Computed values

Calculations on Si5Sn (space group #44) with GLLB-SC (remark: doubtful) yield an average electron effective mass of 0.27 m_0.
Calculations on As2BaMn2(101) (space group #139) (3.7 Å film) with AM05 (remark: not the ground state) yield a WF of 3.4 eV.
Calculations on AlMg (space group #51) with AM05 yield a volume per atom of 19 A^3/atom.
Calculations on an isolated sheet of ordered In0.5Ga0.5S (space group #160) (1 layer) with r²SCAN+D3(BJ) yield an average electron effective mass of 0.23 m_0.
With MACE-MPA-0 (machine-learned potential), we obtain for ordered Ga0.8Al0.2As (space group #8) (remark: without LO-TO splitting) a highest phonon wavenumber at q = 0 (without LO–TO splitting) of 332 1/cm.
With PBE, we obtain for the (110) surface of Pd (space group Fm-3m) (12.5 Å film) (remark: doubtful) an electronic DOS in a window of about ±0.2 eV centered on the Fermi energy of 2.309 states/eV per atom.
Calculations on Hf5TiC6 (space group C2/m) with PBE (remark: doubtful: it includes the strain energy of another functional's geometry) yield a formation enthalpy of -1.0 eV atom⁻¹.
Calculations on S replacing Te (S_Te) (site 2 of 3) in As2Te3 (space group #12) (1 in 18) with PBE+D3(BJ) (remark: doubtful) yield a substitutional energy of -0.3 eV.
With PBE, we obtain for the (11-20) surface of Si2CGe (space group P3m1) (8.7 Å film) an average nearest-neighbor distance of 2.014 Å, a separation of the film's two opposite outermost atomic planes of 8.403 Å and a smallest interatomic separation of 1.825 Å.
Calculations on a film with its surfaces parallel to the (001) planes of AsCuS (about 11 Å thick, with Li for the outermost As) with PBE+D4 yield an EA of 4.4 eV.
With LDA, we obtain for CaFI(11-20) (space group #194) (11.0 Å film) a VBM depth below vacuum of 5.7 eV.
Calculations on ordered Sn0.5Si0.5S0.25Se1.75 (space group #1) with r²SCAN+D3(BJ) (remark: doubtful: it includes the strain energy of another functional's geometry) yield a formation energy referenced to the C2 phases of Sn4SSe7 and Si4SSe7 of -13.88 meV/atom.